{"compound": "Ru", "space_group": "P6_3/mmc", "system": "ordered Sn-for-Ru substitution (1 per 16 Ru sites), Ru15Sn (P-6m2), uncharged cell", "method": "DFT (r2SCAN)", "remark": "good to about 1 Å³", "volume change per Sn atom (from the pure host) [Å³]": 6.2}